At the LC-ωPBE-D3(BJ)/SMD//B3LYP-D4 level, the reaction Ge(SiH₃)₂F-H + F⁻ (Ge-H cleavage, aqueous, SiGe cluster model) (explicit solvation by 3 further H2O, 1 mol dm⁻³ etchant, associative mechanism as an alternative to the lowest route found) (remark: this method missed its lab check; rough, as a constrained structure stands in for a saddle; ωB97M-V's barriers for Ge and SiGe are far above those from measured etch rates) shows a maximum Gibbs energy rise from the reactants or any minimum to a later transition state at 25 °C of 162.0 kJ/mol.